DFT results

The Cr_Si defect in sinoite (disilicon dinitride oxide) (in its lowest form at each charge) was studied in HSE06 (remark: the supercell may bias an open shell's anisotropy; not checked against measurements), where its transition level above the valence band top at a hydrostatic volume change of -1.5% (-1/-2) equals 5.130 eV, its transition level above the valence band top at a hydrostatic volume change of +1.5% (-1/-2) equals 4.996 eV, its transition level above the valence band top at -2% biaxial strain in the (001) plane (-1/-2) equals 5.241 eV, its transition level above the valence band top at +2% biaxial strain in the (001) plane (-1/-2) equals 4.900 eV, its transition level above the valence band top at -1% strain under uniaxial stress along [100] (-1/-2) equals 5.093 eV and its transition level above the valence band top at +1% strain under uniaxial stress along [100] (-1/-2) equals 5.029 eV.
The reaction Si-H + H2 → Si-H + H2 of one molecule with one Si-H bond in hydrogenated a-SiC containing 42 atom % H (Si40C44H60 supercell) (at one 1.49 Å bond picked for a low transition state, with the attacked Si bonded to 1 H and 3 C, and the leaving H to 1 Si) was studied in rev-vdW-DF2 on r2SCAN+rVV10 geometries (remark: barely checked against measurements; the glass is a bond-switching model; other bonds change too; probably about 0.2 eV too low, to judge by coupled cluster on molecules), where its transition-state energy (relative to the free gas and the empty glass) equals 2.26 eV and its activation barrier (from the molecule's lowest state beside the bond) equals 2.27 eV.
The Ni_i defect in h-boron nitride (with the pure elements as reservoirs) was studied in r2SCAN+rVV10 with HSE06 band edges (remark: a lower state may be missing; not checked against measurements), where its formation energy with Fermi level in mid gap equals 3.21 eV and its most stable charge with Fermi level in mid gap equals 0.00 e.
An O atom (bonded to 1 In, 1 Ga and 1 Zn at 1.84 to 2.22 Å) in amorphous In-Ga-Zn-O (In:Ga:Zn = 2:3:1) (defect-free, quenched sample 1) was studied in r2SCAN (remark: such values missed their lab check; a learned potential made the glass), where its quadrupole coupling C_Q of ¹⁷O equals 5.03 MHz and its field-gradient asymmetry η equals 0.52.
Within PBE0-D3(BJ)//ωB97X-D3(BJ), the loss of NH2 from BH(NH2)2 to give BH(NH2) in the gas phase (remark: not checked against measurements) is found to have a bond dissociation energy at 0 K of 5.39 eV.
Within r2SCAN, the C_La defect in A-type lanthanum(III) oxide is found to have a Bader charge of the C atom (defect charge +1) of 2.29 e and a Bader charge of the C atom (defect charge -1) of 1.09 e.
An O atom (bonded to 4 In; 3.90 Å from the defect) at interstitial H (charge -1; as a hydroxyl; nearest metals In at 2.5 Å, Zn at 2.6 Å, In at 2.7 Å, In at 2.7 Å and In at 3.0 Å) in amorphous In-Ga-Zn-O (In:Ga:Zn = 4:1:1) was studied in r2SCAN (remark: not checked against measurements; a learned potential made the glass; it may ionize in a larger cell; metals trap two of the electrons, and in HSE06 such forms are almost never as stable as charge +1; without the cell's charged background, about 0.2 eV higher per unit of positive charge; with the core hole its sign may differ), where its initial-state O 1s binding-energy shift (relative to its element's mean in the defect-free film) equals -0.03 eV and its initial-state O 1s binding-energy shift (relative to the same atom without the defect) equals -0.12 eV.
a vacancy of Se beside a vacancy of Se across the layer in free-standing monolayer 1T-PtSe2 was studied in rev-vdW-DF2, where its most stable charge with Fermi level in mid gap equals 0.00 e.
Within RPBE on rescaled r2SCAN geometries, cleavage on the (100) plane of Cu (Fm-3m) (cut between atomic planes 1.79 Å apart) (remark: not checked against measurements) is found to have a relaxed work of separation (both faces together, in the 1×1 cell) of 2.49 J/m², a rigid work of separation (both faces together, unrelaxed) of 2.51 J/m² and a peak traction (in rigid separation, estimated at r2SCAN's peak opening) of 18.1 GPa.
Within r2SCAN+rVV10, the reaction C (adatom) + Si (top layer) → C (top layer) + Si (adatom) (an adatom's exchange into the top layer) on clean Si(001)-2x1 (2.36 nm² cell) (remark: not checked against measurements) is found to have an activation barrier of 1.02 eV and a reverse barrier of 1.45 eV.
Mo(CO)6 adsorbed on a full inhibitor layer of butylphosphonic acid (bound by BuPO3H2 → PC4H10O3* + ½ H2; 5.4 per nm²) on bare W(110) (1.48 nm² cell) was studied in transition-state theory on optB88-vdW//r2SCAN+rVV10 (remark: not checked against measurements; with estimated vibrations), where its Arrhenius activation energy of molecular desorption (250 °C) equals 0.57 eV, its log10 of the rate constant of molecular desorption in s⁻¹ (150 °C) equals 9.6, its log10 of the rate constant of molecular desorption in s⁻¹ (250 °C) equals 10.9 and its log10 of the rate constant of molecular desorption in s⁻¹ (350 °C) equals 11.8.
the reaction SiHCH3* → CH3* + SiH* on Si-terminated tetragonal WSi2(112) was studied in r2SCAN+rVV10//rev-vdW-DF2 (remark: not checked against measurements), where its reaction energy (each species adsorbed separately) equals -0.31 eV.
Within LDA, a 5-layer stack of WS2 in AbA CaC AcA BaB AbA stacking (sites lettered from the bottom, anions in capitals) (remark: not checked against measurements) is found to have a mean electrostatic potential at layer 2's atoms minus layer 1's (from the bottom) of 90.1 mV, a mean electrostatic potential at layer 3's atoms minus layer 2's (from the bottom) of 0.7 mV, a mean electrostatic potential at layer 4's atoms minus layer 3's (from the bottom) of 78.2 mV and a mean electrostatic potential at layer 5's atoms minus layer 4's (from the bottom) of -12.2 mV.
The Al_In defect in indium(III) nitride (neutral) was studied in r2SCAN, where its on-site force constant of Al (softest direction) equals 16.6 eV/Å², its on-site force constant of Al (intermediate direction) equals 16.6 eV/Å² and its on-site force constant of Al (stiffest direction) equals 16.7 eV/Å².
Within ωB97M-V//PBE0-D3(BJ), the gas-phase reaction Al(NEtMe)3 + HF → AlF(NEtMe)2 + HNEtMe (remark: not checked against measurements) is found to have a reaction enthalpy at 298 K of -107.3 kJ/mol, a Gibbs energy of reaction at 298 K and 1 bar of -119 kJ/mol, a Gibbs energy of reaction at 500 K and 1 bar of -128 kJ/mol and a Gibbs energy of reaction at 700 K and 1 bar of -137 kJ/mol.
Within a collision-limit estimate on CCSD(T)//PBE0-D3(BJ), the gas-phase reaction HfH(NMe2)3 → HfH(NMe2)2 + NMe2 (remark: not checked against measurements) is found to have a log10 of an upper bound on the high-pressure rate constant in s⁻¹ (200 °C) of -26.2, a log10 of an upper bound on the high-pressure rate constant in s⁻¹ (300 °C) of -18.2 and a log10 of an upper bound on the high-pressure rate constant in s⁻¹ (400 °C) of -12.5.